Computed values

Crystal	Space group	Case	Theory	Remark	Result
monoclinic HfO2	P21/c, #14	Nb–Sn complex (NbHf–SnHf), charge 0, spin 1/2, about C1 symmetry, nucleus: Nb with 7 O at 1.98 to 2.27 Å, part of the defect and with the most spin	HSE06	transition-metal guests' couplings missed their lab check; much of the isotropic part may be the PAW potential's error; the PAW potential put a test molecule's isotropic part far off; the orbital term is left out, and may be large	isotropic part of the ⁹³Nb hyperfine tensor -247 MHz
monoclinic ZrO2	-	Nb–F complex (Nb_Zr–F_i), charge -2, spin 1, about C1 symmetry, nucleus: Nb with 7 O at 2.07 to 2.35 Å, part of the defect and with the most spin	DD-PBE0 on HSE06 geometries	transition-metal guests' couplings missed their lab check; much of the isotropic part may be the PAW potential's error; the PAW potential put a test molecule's isotropic part far off; the orbital term is left out, and may be large	isotropic part of the ⁹³Nb hyperfine tensor -218 MHz
4H-SiC	-	Nb incorporated on the Si sublattice (NbSi), 4H polytype, charge 0, spin 1/2, on the quasi-cubic site of Si, about C1 symmetry, nucleus: Nb with 4 C at 2.02 to 2.12 Å, part of the defect and with the most spin	PBEsol on HSE06 geometries	transition-metal guests' couplings missed their lab check; not fully relaxed; much of the isotropic part may be the PAW potential's error; the PAW potential put a test molecule's isotropic part far off; the orbital term is left out, and may be large	isotropic part of the ⁹³Nb hyperfine tensor -60.3 MHz
B1 MgO	-	Nb incorporated on the Mg sublattice (NbMg), charge +1, spin 1, about D4h symmetry, nucleus: Nb with 6 O at 2.11 to 2.18 Å, part of the defect and with the most spin	DD-PBE0 on HSE06 geometries	transition-metal guests' couplings missed their lab check; much of the isotropic part may be the PAW potential's error; the PAW potential put a test molecule's isotropic part far off; the orbital term is left out, and may be large	isotropic part of the ⁹³Nb hyperfine tensor -281 MHz
beta-Si3N4	-	Nb incorporated on the Si sublattice (NbSi), charge -1, spin 1, about Cs symmetry, nucleus: Nb with 5 N at 1.96 to 2.60 Å, part of the defect and with the most spin	DD-PBE0 on HSE06 geometries	transition-metal guests' couplings missed their lab check; much of the isotropic part may be the PAW potential's error; the PAW potential put a test molecule's isotropic part far off; the orbital term is left out, and may be large	isotropic part of the ⁹³Nb hyperfine tensor -193 MHz
rutile SnO2	P42/mnm, #136	Nb–Zn complex (NbSn–ZnSn), charge 0, spin 1/2, about Cs symmetry, nucleus: Nb with 6 O at 1.84 to 2.10 Å, part of the defect, 4.91 Å from the atom with the most spin	HSE06	transition-metal guests' couplings missed their lab check	isotropic part of the ⁹³Nb hyperfine tensor -0.01 MHz; dipolar ⁹³Nb hyperfine coupling T (A∥ = A_iso + 2T) 0.15 MHz